Simulation summary

neutral Si–O bond hydrolysis in Si(GeH₃)₃–OH (SiGe cluster model) in water (microsolvated by 3 additional waters, in pure water, associative channel) was studied in r2SCAN-D4/SMD//B3LYP-D4 (remark: this method missed its lab check; in ωB97M-V/SMD it lies below a neighboring minimum, so is no barrier from that side), where its G_rel of transition state 2 (H transfer and Si–O bond rupture, 25 °C, zero at the isolated reactants) equals 69.0 kJ mol⁻¹. Si–Ge bond cleavage in SiH(GeH₃)(OH)-GeH₃ (SiGe cluster model) by OH⁻ and N(CH₃)₄⁺ in aqueous solution (3 additional explicit water molecules, 1 M preassociated etchant, associative pathway) was studied in PBE0-D3(BJ)/SMD//B3LYP-D4 (remark: this method missed its lab check; in ωB97M-V/SMD it lies below a neighboring minimum, so is no barrier from that side), where its Gibbs free energy of TS2 (Si–Ge bond cleavage) relative to the separated reactants at 25 °C equals 5.2 kJ mol⁻¹. the aqueous oxidation of the Si-Si bond of SiH2(OH)-SiH3 (a cluster model of silicon) by H2O2 with HCl (3 further explicit waters, etchant at 1 mol/L, its parts already together, multistep oxidation) was studied in ωB97M-V/SMD//B3LYP-D4 (remark: this method missed its lab check; in ωB97M-V/SMD it lies below a neighboring minimum, so is no barrier from that side), where its ΔG‡(TS2, H transfer) measured from the separated reactants at 25 °C equals 37.4 kJ mol⁻¹. the aqueous oxidation of the Ga-Sb bond of Ga(OH)2(H2O)-SbH2 (a cluster model of GaSb) by Br2 (3 further explicit waters, etchant at 1 mol/L, multistep oxidation) was studied in LC-ωPBE-D3(BJ)/SMD//B3LYP-D4 (remark: this method missed its lab check; no saddle was found, so a constrained structure stands in for it; includes the metal's uptake of water; the metal may hold too few waters), where its G(TS2) − ΣG(isolated reactants) for the Sb–Br bond-forming step at 25 °C equals -186.0 kJ mol⁻¹. Within ωB97M-V/SMD//B3LYP-D4, OH⁻-induced Ge-H bond rupture in the GeH₂(SiH₃)-H cluster of SiGe, with N(CH₃)₄⁺, in water (3 extra explicit H2O, [preassociated etchant] = 1 M, direct route, no adduct) (remark: this method missed its lab check; in ωB97M-V/SMD it lies below a neighboring minimum, so is no barrier from that side) is found to have a ΔG‡(TS2, H transfer) measured from the separated reactants at 25 °C of 102.4 kJ mol⁻¹. the aqueous cleavage of the Si-Si bond of SiF-Si at a corner of a ten-atom cage cut from silicon and capped with H, as on a (111) face (a cluster model of silicon) by acid hydrolysis with H3O⁺ (1 M etchant, 3 more waters treated explicitly, associative channel) was studied in PBE0-D3(BJ)/SMD//B3LYP-D4 (remark: this method missed its lab check; no saddle was found, so a constrained structure stands in for it; probably too high, as the hydronium must stay beside the bond), where its free energy of the second transition state (Si–Si bond breaking with hydrogen transfer) with respect to the isolated reactants at 25 °C equals 165.9 kJ mol⁻¹. Within LC-ωPBE-D3(BJ)/SMD//B3LYP-D4, the aqueous cleavage of the Si-H bond of SiH(CH3)2-H (a cluster model of hydrogen-rich SiC or SiCO) by F⁻ (3 further explicit waters, etchant at 1 mol/L, associative path) (remark: this method missed its lab check; in ωB97M-V/SMD it lies below a neighboring minimum, so is no barrier from that side) is found to have a Gibbs free energy of TS2 (Si–H bond cleavage) relative to the separated reactants at 25 °C of 98.7 kJ mol⁻¹. Within ωB97M-V/C-PCM//B3LYP-D4, aqueous silicon–hydrogen bond oxidation in the SiH(SiH₃)(OH)–H cluster model of Si with HO₂⁻ as the oxidant (stepwise oxidative pathway, 1 M etchant, 3 added explicit waters) (remark: this method missed its lab check; probably too high, as this functional overestimates saddles with a long O-O bond) is found to have a free energy of the second transition state (H–O bond forming, Si–H and O–O bonds breaking, hydrogen transfer) with respect to the isolated reactants at 25 °C of 44.2 kJ mol⁻¹. Within ωB97M-V/C-PCM//B3LYP-D4, the aqueous cleavage of the Si-Ge bond of SiH-Ge at a corner of a ten-atom cage cut from silicon and capped with H, as on a (111) face, with Si elsewhere (a cluster model of SiGe) by HF (1 M etchant, 3 more waters treated explicitly, associative channel) (remark: this method missed its lab check; no saddle was found, so a constrained structure stands in for it) is found to have a Gibbs free energy of TS2 (Si–Ge bond cleavage) relative to the separated reactants at 25 °C of 130.8 kJ mol⁻¹. Within DLPNO-CCSD(T)/CBS//B3LYP-D4 plus ωB97M-V/SMD solvation, aqueous Si–N bond cleavage in Si(NH₂)(OH)₂-NH₂ (Si3N4 cluster model) by H2O with the assistance of NH₃ (1 M etchant, 3 more waters treated explicitly, associative channel) (remark: this method missed its lab check; in ωB97M-V/SMD it lies below a neighboring minimum, so is no barrier from that side) is found to have a ΔG‡(TS2, H transfer) measured from the separated reactants at 25 °C of 20.5 kJ mol⁻¹. Within LC-ωPBE-D3(BJ)/SMD//B3LYP-D4, the aqueous cleavage of the Si-O bond of Si(OH)-O at a corner of the cube Si8O12, whose other corners bear H (a cluster model of SiO2) by HF with H3O⁺ (3 additional explicit water molecules, 1 M preassociated etchant, associative pathway) (remark: this method missed its lab check; in ωB97M-V/SMD it lies below a neighboring minimum, so is no barrier from that side) is found to have a G_rel of transition state 2 (H transfer and Si–O bond rupture, 25 °C, zero at the isolated reactants) of 64.3 kJ mol⁻¹. Within ωB97M-V/SMD//B3LYP-D4, the cleavage of the Si–Br bond in SiH₂(SiH₃)–Br (a cluster model of halogen-etched silicon) by HF in aqueous solution (1 M etchant, 3 more waters treated explicitly, associative channel) (remark: this method missed its lab check; no saddle was found, so a constrained structure stands in for it) is found to have a Gibbs free energy of TS2 (Si–Br bond cleavage) relative to the separated reactants at 25 °C of -0.9 kJ mol⁻¹. Within r2SCAN-D4/SMD//B3LYP-D4, HF-induced splitting of Si(OH)₃-OSi(OSiH₃)₃ (SiO₂ model cluster) at its Si–O bond with H₃O⁺ as co-reactant under aqueous conditions (3 additional explicit water molecules, 1 M preassociated etchant, associative pathway) (remark: this method missed its lab check; in ωB97M-V/SMD it lies below a neighboring minimum, so is no barrier from that side) is found to have a ΔG‡(TS2, H transfer) measured from the separated reactants at 25 °C of 31.3 kJ mol⁻¹. HF-induced splitting of Sn(OH)-OSnOH (SnO model cluster) at its Sn–O bond with H₃O⁺ as co-reactant under aqueous conditions (3 extra explicit H2O, [preassociated etchant] = 1 M, via initial coordination of the entering group to the metal) was studied in ωB97M-V/SMD//B3LYP-D4 (remark: this method missed its lab check; no saddle was found, so a constrained structure stands in for it; includes the metal's uptake of water; the metal may hold too few waters; forms with a further bridge, which can be much lower, were left out), where its Gibbs free energy of TS2 (Sn–O bond cleavage) relative to the separated reactants at 25 °C equals -125.9 kJ mol⁻¹. Within ωB97M-V/SMD//B3LYP-D4, the silicon nitride wet-etch step in which aqueous H₃O⁺ breaks the Si-N bond of the model cluster SiF₃-NHSiF₃ by acid hydrolysis (1 M etchant, 3 more waters treated explicitly, associative channel) (remark: this method missed its lab check; in ωB97M-V/SMD it lies below a neighboring minimum, so is no barrier from that side; probably too high, as the hydronium must stay beside the bond) is found to have a ΔG‡(TS2, H transfer) measured from the separated reactants at 25 °C of 37.2 kJ mol⁻¹. Within ωB97M-V/SMD//B3LYP-D4, the aqueous cleavage of the B-O bond of B(OH)2-OSi(OH)3 (a cluster model of borosilicate glass) by water (6 further explicit waters, in pure water, associative path) (remark: this method missed its lab check; in ωB97M-V/SMD it lies below a neighboring minimum, so is no barrier from that side) is found to have a ΔG‡(TS2, H transfer) measured from the separated reactants at 25 °C of 25.9 kJ mol⁻¹ and a relative Gibbs energy of TS4 (B-O bond breaking, 25 °C, separated reactants set to zero) of 38.6 kJ mol⁻¹. Within r2SCAN-D4/SMD//B3LYP-D4, the aqueous cleavage of the Si-N bond of Si(CH3)3-NHSiH3 (a cluster model of SiCN) by two HF (3 further explicit waters, etchant at 1 mol/L, its parts already together, associative path) (remark: this method missed its lab check; in ωB97M-V/SMD it lies below a neighboring minimum, so is no barrier from that side) is found to have a Gibbs free energy of TS2 (Si–N bond cleavage) relative to the separated reactants at 25 °C of 18.9 kJ mol⁻¹. the aqueous oxidation of the Si-H bond of SiH(GeH3)(OH)-H (a cluster model of SiGe) by HO2⁻ (3 further explicit waters, etchant at 1 mol/L, multistep oxidation) was studied in ωB97M-V/C-PCM//B3LYP-D4 (remark: this method missed its lab check; probably too high, as this functional overestimates saddles with a long O-O bond), where its free energy of the second transition state (H–O bond forming, Si–H and O–O bonds breaking, hydrogen transfer) with respect to the isolated reactants at 25 °C equals 42.9 kJ mol⁻¹. Within PBE0-D3(BJ)/SMD//B3LYP-D4, aqueous Si-N scission of Si(NHSiH₃)F₂-NHSiH₃ (SiN cluster model) by 2 HF (3 additional explicit water molecules, 1 M preassociated etchant, associative pathway) (remark: this method missed its lab check; in ωB97M-V/SMD it lies below a neighboring minimum, so is no barrier from that side) is found to have a ΔG‡(TS2, H transfer) measured from the separated reactants at 25 °C of 14.9 kJ mol⁻¹, a ΔG(TS3, H transfer) vs. separated reactants at 25 °C of 12.6 kJ mol⁻¹ and a Gibbs energy of the Si–O bond-forming transition state TS4 referenced to infinitely separated reactants at 25 °C of 26.4 kJ mol⁻¹. Within r2SCAN-D4/SMD//B3LYP-D4, the silicon nitride wet-etch step in which H2O cleaves the Si-N bond of the model cluster Si(OH)₃-NHSiH₃ in aqueous solution (cluster-continuum, 1 added explicit waters, pure H2O, addition–elimination via an adduct) (remark: this method missed its lab check; in ωB97M-V/SMD it lies below a neighboring minimum, so is no barrier from that side) is found to have a Gibbs free energy of TS2 (Si–N bond cleavage) relative to the separated reactants at 25 °C of 23.0 kJ mol⁻¹. Within LC-ωPBE-D3(BJ)/SMD//B3LYP-D4, the Si-O hydrolysis step in acidic wet etching of SiO₂ (modeled by the Si(OH)₂F-OSi(OH)₃ cluster) with aqueous H₃O⁺ (1 M etchant, 4 more waters treated explicitly, associative channel) (remark: this method missed its lab check; in ωB97M-V/SMD it lies below a neighboring minimum, so is no barrier from that side; probably too high, as the hydronium must stay beside the bond) is found to have a ΔG‡(TS2, H transfer) measured from the separated reactants at 25 °C of 50.4 kJ mol⁻¹.